First-principles data

With optB86b-vdW, we obtain for Au substituting for Ni in Ru3Ni (P-6m2) (1 in 9) a DOS near E_F (about ±0.4 eV) of 1.026 states/eV per atom.
With GAM, we obtain for Sb-site W in Cu3SbS4 (P-43m, no. 215) (1 out of 4) a DOS near E_F (about ±0.4 eV) of 0.208 states/eV per atom.
With r2SCAN meta-GGA, we obtain for Ir-site Fe in IrCoGa2 (Fm-3m, no. 225) (1 out of 8) a DOS near E_F (about ±0.4 eV) of 0.413 states/eV per atom, an electron spin polarization in an energy window around E_F of 19.54 % and a largest on-site spin moment of 1.520 Bohr magnetons.
Calculations on BaNb4O6 (Cmmm, no. 65) with HSE12s yield a DOS near E_F (about ±0.4 eV) of 0.162 states/eV per atom.